Computed values

bare (0001)-oriented β-Si3N4 surface, N atom (in C9H24HfN3; bonded to 2 C and Hf, and to Si of the surface; N-C 1.50 to 1.51 Å, N-Hf 2.21 Å, N-surface Si 1.96 Å) of the adsorbed product of the step Hf(NEtMe)4 → Hf(NEtMe)3* + NEtMe*, coverage 0.67 per nm² by HSE06 ΔSCF on r²SCAN+rVV10 geometries (remark: its lab check passed, but had no case like this; the surface is metastable, as it has a lower form; the product may have lower forms) -> core-level N 1s binding energy (from the vacuum level of the adsorbate-free surface, calibrated to one measured line) 405.94 eV, core-level N 1s binding-energy shift (relative to the substrate's own line) 3.29 eV
low-cristobalite SiO2 (101) facet terminated by single silanols at 4.9/nm², N atom (in a molecule with no bond to the surface; bonded to 3 H; accepting an H bond from O, donating an H bond to O) of intact adsorbed NH3, coverage 0.61 per nm² by HSE06 ΔSCF on r²SCAN+rVV10 geometries (remark: its lab check passed, but had no case like this) -> core-level N 1s binding energy (from the vacuum level of the adsorbate-free surface, calibrated to one measured line) 405.85 eV
clean monoclinic HfO2(-111) surface, N atom (bonded to 2 C and Hf) of intact adsorbed HfCp(NMe2)3, coverage 0.76 per nm² by PBEsol ΔSCF on r²SCAN+rVV10 geometries (remark: its lab check passed, but had no case like this) -> core-level N 1s binding energy (from the vacuum level of the adsorbate-free surface, calibrated to one measured line) 402.65 eV
O-precovered Ru(0001) (0.25 ML, hcp sites, 2×2), N atom (bonded to 2 C and Zr; one of 2 alike) of intact adsorbed Zr(NMe2)4, coverage 0.99 per nm² by r²SCAN ΔSCF on r²SCAN+rVV10 geometries (remark: its lab check passed, but had no case like this; the hole is probably overscreened in this small cell) -> core-level N 1s binding energy (from the Fermi level, calibrated to one measured line) 397.64 eV
a-Al2O3 (7.2 OH/nm²), N atom (bonded to H, N and C; donating an H bond to O) of intact adsorbed benzotriazole, coverage 0.90 per nm² by HSE06 ΔSCF on r²SCAN+rVV10 geometries (remark: its lab check passed, but had no case like this; one small patch, and a learned potential made the glass; the surface is metastable, as it has a lower form) -> core-level N 1s binding energy (from the vacuum level of the adsorbate-free surface, calibrated to one measured line) 406.46 eV